Calculations on P4/mmm Ba2Nb5O9(001) on P42/mnm ZnSb2O6(100) with r2SCAN+rVV10 (remark: this method failed a lab check: work of separation) yield an interfacial work of separation of 2.24 J/m2.

With r2SCAN+rVV10, we obtain for Pm-3m MgPd(100) on Fm-3m HfN(100) an interfacial work of separation of 3.40 J/m2, a smallest cross-interface atomic separation of 2.17 angstrom and a contact potential difference Φ(MgPd) − Φ(HfN) of 2.32 eV.

Calculations on F-43m AlP(110) on R-3 Y6WO12(11-20) with r2SCAN+rVV10 yield an interfacial work of separation of 0.779 J/m2, a smallest cross-interface atomic separation of 1.72 angstrom and an interface dipole Δ of 1.34 eV.

Calculations on Fm-3m NdSb(100) on Fm-3m CaSe(100) with r2SCAN+rVV10 (remark: this method failed a lab check: work of separation) yield an interfacial work of separation of 0.471 J/m2.

With r2SCAN+rVV10, we obtain for F-43m ZnS(110) on P2_1/m HfSe3(001) an interfacial work of separation of 0.331 J/m2, a smallest cross-interface atomic separation of 3.07 angstrom and an interface dipole Δ of 0.729 eV.

Calculations on P4/mmm BaNb4O6(001) on I-4 Ni3P(110) with r2SCAN+rVV10 yield an interfacial work of separation of 1.57 J/m2, a smallest cross-interface atomic separation of 2.02 angstrom and a contact potential difference Φ(BaNb4O6) − Φ(Ni3P) of -1.58 eV.

Calculations on C2/c SrGeO3(10-1) on C2/c SrSiO3(10-1) with r2SCAN+rVV10 yield an interfacial work of separation of 1.68 J/m2, a smallest cross-interface atomic separation of 2.46 angstrom and an interface dipole Δ of 0.149 eV.

Calculations on P4_2/mnm MgF2(110) on F-43m BeSe(110) with r2SCAN+rVV10 yield an interfacial work of separation of 0.891 J/m2, a smallest cross-interface atomic separation of 1.50 angstrom and an interface dipole Δ of -0.407 eV.